According to r2SCAN + T-matrix and Boltzmann transport, Ca_C in 4H-carborundum [P6₃mc] (4H, Ca on the C(h) site, relaxed off-center, q = +3, 1 unpaired electron, 1×10²⁰ cm⁻³, no free-carrier scattering) (remark: this method missed its lab check on dopants that give free carriers; the defect's scattering is probably a little low; leaves out scattering by the defect's spin or reorientation; rough, as its electronic state depends on the k-points) has an average phonon-defect scattering rate at 2 THz due to force-constant changes only of 1.2 ns⁻¹, an average phonon-defect scattering rate at 3 THz due to force-constant changes only of 18 ns⁻¹, an average phonon-defect scattering rate at 4 THz due to force-constant changes only of 260 ns⁻¹, an average phonon-defect scattering rate at 6 THz due to force-constant changes only of 150 ns⁻¹, an average phonon-defect scattering rate at 8 THz due to force-constant changes only of 210 ns⁻¹ and an average phonon-defect scattering rate at 12 THz due to force-constant changes only of 180 ns⁻¹.
According to HSE06 (partly with r2SCAN force constants) + T-matrix and Boltzmann transport, interstitial C in zinc-blende GeSi [F-43m] (ordered model, charge +1, 1 unpaired electron, no free-carrier scattering, 1e20 defects/cm³) (remark: the same calculation in r2SCAN missed its lab check on dopants that give free carriers; leaves out scattering by the defect's spin or reorientation; from a small supercell, whose images affect the defect strongly; the real, disordered material conducts heat much less well) has an average phonon-defect scattering rate at 0.5 THz due to force-constant changes only of 0.035 ns⁻¹, an average phonon-defect scattering rate at 1 THz due to force-constant changes only of 0.71 ns⁻¹, an average phonon-defect scattering rate at 1.5 THz due to force-constant changes only of 7.3 ns⁻¹, an average phonon-defect scattering rate at 2 THz due to force-constant changes only of 93 ns⁻¹, an average phonon-defect scattering rate at 3 THz due to force-constant changes only of 66 ns⁻¹ and an average phonon-defect scattering rate at 4 THz due to force-constant changes only of 57 ns⁻¹.
According to PBEsol (partly with r2SCAN force constants) + T-matrix and Boltzmann transport, Ce on Ga's site in ZnInGaO4 [R3m] (ordered model, charge +1, no free-carrier scattering, 1e20 defects/cm³) (remark: the same calculation in r2SCAN missed its lab check on dopants that give free carriers; the defect's scattering is probably a little low; the real, disordered material conducts heat much less well) has an average phonon-defect scattering rate at 0.5 THz due to force-constant changes only of 0.012 ns⁻¹, an average phonon-defect scattering rate at 1 THz due to force-constant changes only of 0.20 ns⁻¹, an average phonon-defect scattering rate at 1.5 THz due to force-constant changes only of 1.2 ns⁻¹, an average phonon-defect scattering rate at 2 THz due to force-constant changes only of 12 ns⁻¹, an average phonon-defect scattering rate at 3 THz due to force-constant changes only of 59 ns⁻¹ and an average phonon-defect scattering rate at 4 THz due to force-constant changes only of 48 ns⁻¹.
According to HSE06 (partly with r2SCAN force constants) + T-matrix and Boltzmann transport, Ti_Al in aluminium nitride (charge state -1, 2 unpaired electrons, free-carrier scattering neglected, defect concentration 1 × 10²⁰ cm⁻³) (remark: the same calculation in r2SCAN missed its lab check on dopants that give free carriers; the defect's scattering is probably a little low; leaves out scattering by the defect's spin or reorientation) has an average phonon-defect scattering rate at 2 THz due to force-constant changes only of 0.70 ns⁻¹, an average phonon-defect scattering rate at 3 THz due to force-constant changes only of 5.8 ns⁻¹, an average phonon-defect scattering rate at 4 THz due to force-constant changes only of 100 ns⁻¹, an average phonon-defect scattering rate at 6 THz due to force-constant changes only of 110 ns⁻¹, an average phonon-defect scattering rate at 8 THz due to force-constant changes only of 91 ns⁻¹ and an average phonon-defect scattering rate at 12 THz due to force-constant changes only of 70 ns⁻¹.
At the HSE06 (partly with r2SCAN force constants) + T-matrix and Boltzmann transport level, Ir_In in c-diindium trioxide (S₆-symmetric In site, q = +1, 1 unpaired electron(s), no free-carrier scattering, 1×10²⁰ cm⁻³) (remark: the same calculation in r2SCAN missed its lab check on dopants that give free carriers; the defect's scattering is probably a little low; leaves out scattering by the defect's spin or reorientation) shows an average phonon-defect scattering rate at 0.5 THz due to force-constant changes only of 0.0087 ns⁻¹, an average phonon-defect scattering rate at 1 THz due to force-constant changes only of 0.13 ns⁻¹, an average phonon-defect scattering rate at 1.5 THz due to force-constant changes only of 0.65 ns⁻¹, an average phonon-defect scattering rate at 2 THz due to force-constant changes only of 2.2 ns⁻¹, an average phonon-defect scattering rate at 3 THz due to force-constant changes only of 18 ns⁻¹ and an average phonon-defect scattering rate at 4 THz due to force-constant changes only of 35 ns⁻¹.
At the r2SCAN + T-matrix and Boltzmann transport level, V on Si's site in β-Si3N4 [P63/m] (charge +1, no free-carrier scattering, 1e20 defects/cm³) (remark: this method missed its lab check on dopants that give free carriers; the defect's scattering is probably a little low; this method makes the pure crystal's conductivity far too high) shows an average phonon-defect scattering rate at 2 THz due to force-constant changes only of 0.29 ns⁻¹, an average phonon-defect scattering rate at 3 THz due to force-constant changes only of 2.9 ns⁻¹, an average phonon-defect scattering rate at 4 THz due to force-constant changes only of 4.3 ns⁻¹, an average phonon-defect scattering rate at 6 THz due to force-constant changes only of 30 ns⁻¹, an average phonon-defect scattering rate at 8 THz due to force-constant changes only of 56 ns⁻¹ and an average phonon-defect scattering rate at 12 THz due to force-constant changes only of 52 ns⁻¹.
At the HSE06 (partly with r2SCAN force constants) + T-matrix and Boltzmann transport level, interstitial Si in BN [F-43m] (charge +2, no free-carrier scattering, 1e20 defects/cm³) (remark: the same calculation in r2SCAN missed its lab check on dopants that give free carriers; the defect's scattering is probably a little low; from a small supercell, whose images affect the defect strongly) shows an average phonon-defect scattering rate at 3 THz due to force-constant changes only of 7.8 ns⁻¹, an average phonon-defect scattering rate at 4 THz due to force-constant changes only of 75 ns⁻¹, an average phonon-defect scattering rate at 6 THz due to force-constant changes only of 320 ns⁻¹, an average phonon-defect scattering rate at 8 THz due to force-constant changes only of 210 ns⁻¹, an average phonon-defect scattering rate at 12 THz due to force-constant changes only of 130 ns⁻¹ and an average phonon-defect scattering rate at 16 THz due to force-constant changes only of 180 ns⁻¹.
According to PBEsol (partly with r2SCAN force constants) + T-matrix and Boltzmann transport, Mo on In's site in wurtzite InN [P63mc] (charge +3, no free-carrier scattering, 1e20 defects/cm³) (remark: the same calculation in r2SCAN missed its lab check on dopants that give free carriers; the defect's scattering is probably a little low; the change in the bonds probably reaches beyond the atoms calculated; from a small supercell, whose images affect the defect strongly; the host's gap nearly or wholly closes in this functional) has an average phonon-defect scattering rate at 0.5 THz due to force-constant changes only of 0.025 ns⁻¹, an average phonon-defect scattering rate at 1 THz due to force-constant changes only of 0.43 ns⁻¹, an average phonon-defect scattering rate at 1.5 THz due to force-constant changes only of 2.7 ns⁻¹, an average phonon-defect scattering rate at 2 THz due to force-constant changes only of 11 ns⁻¹, an average phonon-defect scattering rate at 3 THz due to force-constant changes only of 65 ns⁻¹ and an average phonon-defect scattering rate at 4 THz due to force-constant changes only of 81 ns⁻¹.